Computed values

Task: estimate the r2SCAN+rVV10 result for 6 ML WS2 with layer sequence (AbA)(BcB)(CaC)(AbA)(BcB)(CaC) (stacking listed bottom to top, anions in uppercase) (remark: not checked against measurements).
Answer: ΔV (electrostatic potential averaged over atomic sites, layer 5 − layer 4, counted from the bottom) -55.3 mV, sheet density of electrons donated by layer 4 to layer 5 above 1.69 ×10¹² cm⁻², ΔV (electrostatic potential averaged over atomic sites, layer 6 − layer 5, counted from the bottom) -60.6 mV and sheet density of electrons donated by layer 5 to layer 6 above 1.70 ×10¹² cm⁻²

Q: What does r2SCAN+rVV10 give for a 5-layer stack of MoS2 in AbA BcB CbC BaB AcA stacking (stacking listed bottom to top, anions in uppercase) (remark: not checked against measurements)?
A: The ΔV (electrostatic potential averaged over atomic sites, layer 5 − layer 4, counted from the bottom) is -62.8 mV and the sheet density of electrons donated by layer 4 to layer 5 above is 1.79 ×10¹² cm⁻².